When amorphous 40.8Al2O3-59.2ZrO2 (mol%) is calculated with r2SCAN with HSE06's shift (remark: a learned potential made the glass), the theoretical E_Tauc is 5.402 eV and the real part of the refractive index at 633 nm is 1.929. We ran r2SCAN+rVV10 on amorphous Ge45As17Se38 (remark: a learned potential made the glass) and found that its electronic dielectric constant is 12.8 and its static relative permittivity is 19.6. We ran r²SCAN on a Ni_i center in glassy O0.5714In0.1429Ga0.1429Zn0.1429 (site average, E_F = E_v, relative to fcc Ni metal) (remark: the same calculation in HSE06 failed its lab check; a learned potential made the glass) and found that its formation energy of the defect with charge +3 is -2.67 eV, its formation energy of the defect with charge +2 is -2.39 eV, its formation energy of the defect with charge +1 is -0.66 eV and its formation energy of the defect with charge 0 is 1.55 eV. We ran r2SCAN+rVV10 on amorphous Si89B11 oxynitride with 87% N (remark: a learned potential made the glass) and found that its material density is 2.894 g/cc, its Young's modulus of elasticity is 224.855 GPa, its mean coordination of the cations is 3.905, its avg. bond length is 1.706 Å and its energy of formation from the elements is -1.250 eV atom⁻¹.